Task: estimate the ωB97M-V//ωB97X-D3(BJ) result for the bimolecular gas-phase exchange ReF6 + TiCl4 → ReClF5 + TiCl3F.
Answer: κ_Eck at 100 °C for the highest-lying TS 1, κ_Eck at 200 °C for the highest-lying TS 1, κ_Eck at 300 °C for the highest-lying TS 1 and κ_Eck at 400 °C for the highest-lying TS 1

Task: estimate the ωB97M-V//ωB97X-D3(BJ) result for the gas-phase ligand exchange Rh(Me-amd)(CO)2 + Si2H6 → RhH(CO)2 + CH3NC(CH3)N(CH3)SiH2SiH3 (Me-amd: N,N'-dimethylacetamidinate).
Answer: κ_Eck at 100 °C for the highest-lying TS 1, κ_Eck at 200 °C for the highest-lying TS 1, κ_Eck at 300 °C for the highest-lying TS 1 and κ_Eck at 400 °C for the highest-lying TS 1

Task: estimate the ωB97M-V//ωB97X-D3(BJ) result for the gas-phase ligand exchange Ni(CH2CHCH2)Cp + SiH2I2 → NiCpI + SiH2ICH2CHCH2.
Answer: Eckart tunneling enhancement factor at 100 °C for the highest TS of the reaction on the triplet surface 1, Eckart tunneling enhancement factor at 200 °C for the highest TS of the reaction on the triplet surface 1, Eckart tunneling enhancement factor at 300 °C for the highest TS of the reaction on the triplet surface 1 and Eckart tunneling enhancement factor at 400 °C for the highest TS of the reaction on the triplet surface 1

Q: What does ωB97M-V//ωB97X-D3(BJ) give for the gas-phase abstraction Al(C2H5)3 + Br → Al(C2H4)(C2H5)2 + HBr?
A: The κ_Eck at 100 °C for the highest-lying TS is 1, the κ_Eck at 200 °C for the highest-lying TS is 1, the κ_Eck at 300 °C for the highest-lying TS is 1 and the κ_Eck at 400 °C for the highest-lying TS is 1.